Calculated properties

When the (11-20) surface of RbLaO2 (R-3m) (5.6 Å film) is calculated with PET-OMat-S (machine-learned potential), the surface energy per unit area is 0.81 J/m². We ran vdW-DF-cx on the (010) face of orthorhombic CoFe₅Ni₂ (Cmm2) (d_slab = 3.8 Å) (remark: doubtful: it includes the strain energy of another functional's geometry) and found that its surface energy per unit area is 2.98 J/m². We ran PET-OMat-S (machine-learned potential) on the (100) face of orthorhombic MgO₂Zn (Cmmm) (d_slab = 7.9 Å) and found that its surface energy per unit area is 2.54 J/m². We ran PET-OMat-S (machine-learned potential) on the (100) surface of TiNbO4 (Cmmm) (9.9 Å film) and found that its surface energy per unit area is 0.78 J/m². When the (100) face of orthorhombic AsIn₂N (Pmn2₁) (d_slab = 5.8 Å) is calculated with PBE+D3(BJ) (remark: doubtful: it includes the strain energy of another functional's geometry), the surface energy per unit area is 0.73 J/m². We ran r²SCAN on the (110) face of bcc Nb (d_slab = 11.7 Å) (remark: doubtful: it includes the strain energy of another functional's geometry) and found that its surface energy per unit area is 2.21 J/m². Experimentally, Nb (Im-3m) has a mean surface energy of 2.1 J/m² (high temperature, printed temperature unit doubtful). We ran r²SCAN on the (112̄0) face of hexagonal CoFe (P6̄m2) (d_slab = 4.9 Å) (remark: doubtful) and found that its surface energy per unit area is 3.71 J/m². When the (110) face of tetragonal Cd₂SSe (P4/mmm) (d_slab = 8.2 Å) is calculated with RPBE (remark: doubtful: it includes the strain energy of another functional's geometry), the surface energy per unit area is 0.09 J/m². We ran PBEsol on the (112̄0) face of trigonal SeSnTe (P3m1) (d_slab = 10.3 Å) and found that its surface energy per unit area is 0.38 J/m². When the (100) surface of Hf5C2N3 (R-3m) (5.6 Å film) is calculated with PET-OMAD-S (machine-learned potential), the surface energy per unit area is 3.66 J/m². When the (110) surface of NbTe4 (P4/mcc) (13.8 Å film) is calculated with PBEsol, the surface energy per unit area is 0.29 J/m². We ran PET-OMat-S (machine-learned potential) on the (010) face of orthorhombic PtSiZr (Pnma) (d_slab = 5.9 Å) and found that its surface energy per unit area is 2.11 J/m².